Task: estimate the DFT-PBEsol result for CuAu-ordered AlGaAs₂ [P4̄m2] (ε = +1.6% along [001], all other strain components zero) (remark: doubtful).
Answer: CBM effective mass 0.07 m₀

Task: estimate the DFT (LDA) result for GaYN₂ [P3m1].
Answer: CBM effective mass 0.15 m₀

Q: What does DFT (r2SCAN) give for wurtzite cadmium(II) sulfide (3 GPa)?
A: The CBM effective mass is 0.15 m₀.
Experimentally, CdS (P63mc) at ambient pressure has an electron mass of 0.2 m_e (0 K).

Q: What does RPBE+D3 give for caesium auride (CsAu) [Pm3̄m] (biaxially strained by -2.4% in the (110) plane) (remark: doubtful)?
A: The CBM effective mass is 0.30 m₀.

Task: estimate the DFT (r2SCAN) result for cubic boron monoarsenide [F4̄3m].
Answer: CBM effective mass 0.29 m₀

Task: estimate the DFT-PBEsol result for NaNCO [R3m] (biaxially strained by +2% in the (0001) plane).
Answer: CBM effective mass 0.66 m₀

Task: estimate the DFT-PBE result for Zn₂CdSeTe₂ [I4̄m2].
Answer: CBM effective mass 0.06 m₀

Task: estimate the PBE+D3 result for K₃CsBr₄ [Pm3̄m].
Answer: CBM effective mass 0.39 m₀

Q: What does PW91 give for ZnMgO₂ [P4/mmm]?
A: The CBM effective mass is 0.23 m₀.

Task: estimate the DFT (LDA) result for sodium indate (NaInO₂) [R3̄m] (-0.5% uniaxial strain parallel to [0001]).
Answer: CBM effective mass 0.28 m₀

Q: What does DFT (LDA) give for AlIn₂PAs₂ [I4̄m2]?
A: The CBM effective mass is 0.05 m₀.

Q: What does revTPSS give for Cd₂SSe [P4̄m2] (biaxially strained by -1.6% in the (001) plane)?
A: The CBM effective mass is 0.10 m₀.

Q: What does r²SCAN+rVV10 give for HfSnO4 [I41md]?
A: The CBM effective mass is 0.34 m₀.

Q: What does DFT-PBEsol give for zinc-blende ZnTe?
A: The CBM effective mass is 0.09 m₀.
Experiment gives ZnTe (F-43m) an electron mass of 0.12 m_e (average weighted mass).

Q: What does r²SCAN+D3(BJ) give for rock-salt BaS [Fm-3m] (-1% biaxial strain in the (001) plane) (remark: doubtful)?
A: The CBM effective mass is 0.42 m₀.

Q: What does PW91 give for ZrPtGe [F-43m]?
A: The CBM effective mass is 1.12 m₀.

Q: What does PW91 give for zinc-blende aluminium antimonide (+5.4% shear deformation between [001] and [110])?
A: The CBM effective mass is 0.17 m₀.
Experimentally, unstrained AlSb (zincblende, F-43m) has an electron mass of 0.29 m_e (conductivity).

Q: What does revPBE give for KBiS2 [R-3m] (on the lattice of TlBiS2)?
A: The CBM effective mass is 0.26 m₀.

Task: estimate the DFT (r2SCAN) result for BN [P-6m2] (remark: doubtful: the k-points may have missed a band edge, or a crossing of bands).
Answer: CBM effective mass 0.76 m₀

Task: estimate the DFT (r2SCAN) result for zinc-blende gallium monophosphide [F4̄3m] (biaxially strained by +1.6% in the (001) plane).
Answer: CBM effective mass 0.31 m₀
Measurements on GaP (F-43m) find an electron mass of 0.25 m_e (n-type, cyclotron mass, B along [100], pulsed-field cyclotron resonance).

Q: What does mBJ give for sphalerite-type cadmium(II) telluride (biaxially strained by +1% in the (001) plane)?
A: The CBM effective mass is 0.14 m₀.
When unstrained CdTe (F-43m) is measured, the electron mass is 0.11 m_e (298 K).

Q: What does DFT (LDA) give for AlB2N2P [I-4m2] (-1.2% uniaxial strain along [100])?
A: The CBM effective mass is 0.32 m₀.

Q: What does DFT-PBEsol give for NaCl-type barium monotelluride (biaxially strained by +2% in the (110) plane) (remark: doubtful)?
A: The CBM effective mass is 0.35 m₀.

Q: What does DFT (r2SCAN) give for disodium selenide (Na₂Se) [Fm3̄m] (same cell size and shape as Na₂S)?
A: The CBM effective mass is 0.26 m₀.

Task: estimate the vdW-DF result for zinc silicon nitride (ZnSiN₂) [R3m] (ε_biax = +1.5% in the (0001) plane, all other strains zero).
Answer: CBM effective mass 0.18 m₀

Task: estimate the DFT-PBEsol result for rorisite (CaFCl) [P4/nmm] (-1.5% biaxial strain in the (001) plane).
Answer: CBM effective mass 0.63 m₀

Q: What does DFT-PBEsol give for α-beryllium monoxide?
A: The CBM effective mass is 0.59 m₀.

Q: What does LDA (VWN) give for cubic disodium sulfide (8 GPa)?
A: The CBM effective mass is 0.28 m₀.

Q: What does DFT-PBE give for zinc-blende ZnSe (biaxially strained by +0.75% in the (001) plane)?
A: The CBM effective mass is 0.10 m₀.
Experimentally, unstrained ZnSe (F-43m) has an electron mass of 0.16 m_e (298 K, density-of-states).

Q: What does DFT-PBEsol give for Li2CN2 [I4/mmm]?
A: The CBM effective mass is 0.74 m₀.

Task: estimate the DFT (r2SCAN) result for smithsonite (zinc(II) carbonate).
Answer: CBM effective mass 0.69 m₀

Q: What does DFT (r2SCAN) give for AlGa₂P₃ [P3m1]?
A: The CBM effective mass is 0.37 m₀.